Simulation summary

r2SCAN+rVV10 predicts that a two-dimensional structure of PdGeS3 (Cmc21) (layer count 3) (remark: doubtful: the cell may not be fully relaxed) has an electron affinity (EA) of 4.83 eV.
PBEsol+D3(BJ) predicts that a two-dimensional structure of In4Se3S (remark: doubtful) has an electron affinity (EA) of 4.56 eV.
PBEsol predicts that the (110) surface of Li4UO5 (I4/m) (4.7 Å film) has an electron affinity (EA) of 3.14 eV.
HSE06 predicts that a sheet of Pb2CdO2I2 (C2/m) (1 layer) has an electron affinity (EA) of 2.75 eV.
HSE06 gives the (100) facet of GaAl4P4As (Imm2) (thickness t = 3.9 Å) an electron affinity (EA) of 3.46 eV.
PBEsol gives the (010) facet of thallium gallium oxide TlGaO2 (Ima2) (thickness t = 12.0 Å) an electron affinity (EA) of 2.93 eV.
PBEsol gives the (010) facet of MgCdSeTe (Cc) (thickness t = 17.6 Å) an electron affinity (EA) of 4.06 eV.
LDA predicts that a sheet of Sn4GeS4Se6 (Cm) (2 layers) has an electron affinity (EA) of 5.76 eV.
PBEsol gives the (010) surface of InAl2Sb3 (Cc) (13.3 Å film) an electron affinity (EA) of 4.09 eV.
SCAN+rVV10 predicts that the (11-20) surface of KMgSbCl6 (P312) (13.4 Å film) has an electron affinity (EA) of 3.38 eV.
vdW-DF-cx gives the (100) facet of barium magnesium yttrium oxide BaMgY2O5 (Immm) (thickness t = 5.6 Å) an electron affinity (EA) of 1.35 eV.
LDA predicts that a two-dimensional structure of SnGeS3 (P21/c) (layer count 2) has an electron affinity (EA) of 4.02 eV.